First-principles data

When orthorhombic KBSi2O6 (P2_12_12_1) (+3% [001] uniaxial strain) is calculated with DFT-PBEsol, the energy difference ΔE with respect to the unstrained lattice is 4.777 meV per atom and the uniaxial normal stress (compression negative) is 4.191 GPa.
We ran DFT-PBE on cubic TcScCaSrO6 (F-43m) and found that its density of electronic states g(E) within roughly 0.2 eV on either side of the Fermi level is 0.504 states/eV per atom.